Calculated properties

EAM (force field) predicts that tetragonal Fe$_{2}$Pt$_{3}$Ni$_{3}$ (P4mm, No. 99) (+1% strain applied along the [001] axis) has an atomic volume of 12.2 Å³ per atom.

HSE06@PBE predicts that matlockite-type SrFCl has a computed E$_{gap}$ of 7.34 eV.

DFT (PBE) gives SiO2 (P6422) (-0.8% biaxial strain in the (0001) plane) a CBM effective mass of 0.53 m_0. Measurements on SiO2 (amorphous) find an electron mass of 0.5 m_e (film, tunnelling effective mass, thermally grown thin oxide, Fowler-Nordheim tunnelling).

LAK predicts that rhombohedral PbSnSbBi (R3m, No. 160) has an average DOS within approximately ±0.2 eV of the Fermi level of 0.449 states/eV per atom and a mean Fermi speed of 6.863 10⁵ m/s.